(100) Mo2Sb3 surface (C2/m, monoclinic), 17.8 Å film by r2SCAN+SOC => density of states within about 0.2 eV of the Fermi energy 0.423 states/eV per atom
(100) IrIn2 surface (I4/mcm, tetragonal), 12.8 Å film by HSE06 => density of states within about 0.2 eV of the Fermi energy 0.364 states/eV per atom
(10-10) Pt3B2 surface (R-3c, rhombohedral), 5.1 Å film by r2SCAN+SOC (remark: doubtful) => density of states within about 0.2 eV of the Fermi energy 0.276 states/eV per atom
LaGa2Ge2 (P-3m1) by LDA => density of states within about 0.2 eV of the Fermi energy 0.361 states/eV per atom
(10-10) HfZr2Co3 surface (P-3m1, trigonal), 7.7 Å film by r²SCAN => density of states within about 0.2 eV of the Fermi energy 0.600 states/eV per atom, spin polarization near the Fermi level 14.68 %, largest on-site spin moment 1.463 Bohr magnetons
(11-20) InSn3 surface (P-6m2, hexagonal), 4.9 Å film by r²SCAN => density of states within about 0.2 eV of the Fermi energy 0.491 states/eV per atom
MgY2Sc (P4/mmm), (110) surface, 5.0 Å film by optPBE-vdW => density of states within about 0.2 eV of the Fermi energy 2.198 states/eV per atom
YMn2GeSi, (100) film, about 8 Å thick, with Fe for the outermost Mn by HSE03 => density of states within about 0.2 eV of the Fermi energy 0.508 states/eV per atom, spin polarization near the Fermi level 11.84 %, largest on-site spin moment 3.415 Bohr magnetons
(11-20) ordered K0.5Na0.5CdSb surface (P-3m1, trigonal), 7.2 Å film by PBEsol => density of states within about 0.2 eV of the Fermi energy 0.059 states/eV per atom
Sc2Zr3Ni2 (C2/m, monoclinic) by PBEsol => density of states within about 0.2 eV of the Fermi energy 1.053 states/eV per atom
ordered In0.75Ga0.25Te (R-3m, rhombohedral) by HISS => density of states within about 0.2 eV of the Fermi energy 0.324 states/eV per atom
(11-20) Sc2NS surface (P63/mmc, hexagonal), 5.0 Å film by optPBE-vdW => density of states within about 0.2 eV of the Fermi energy 0.907 states/eV per atom
MnRhPtAl (F-43m), (110) surface, 4.3 Å film by HLE17 => density of states within about 0.2 eV of the Fermi energy 0.391 states/eV per atom, spin polarization near the Fermi level -8.68 %, largest on-site spin moment 4.293 Bohr magnetons
(010) Sr2CaAu surface (Pnma, orthorhombic), 10.3 Å film by v2-sregTM => density of states within about 0.2 eV of the Fermi energy 0.947 states/eV per atom
(100) SrRh2Zn2 surface (I4/mmm, tetragonal), 6.4 Å film by PBEsol => density of states within about 0.2 eV of the Fermi energy 0.935 states/eV per atom
(100) CaMg2Zn9 surface (C2/m, monoclinic), 12.7 Å film by r2SCAN+D4 => density of states within about 0.2 eV of the Fermi energy 0.295 states/eV per atom